α-cristobalite SiO₂(101) surface with 4.9 single silanol groups per nm², band of the Si-O stretch of OH bonded to Hf and Si (one mode per cell) at the reacting site before the step O-HfCl3* + N2H4 → O-HfCl2(NHNH2)* + HCl (earlier: HfCl4 binds at O-H and loses Cl as HCl), A_cell = 1.6 nm² / DFT-PBEsol (remark: not checked against measurements; less sure, as it couples to atoms that were held) / infrared intensity (per cell, field normal to the surface) 27 km/mol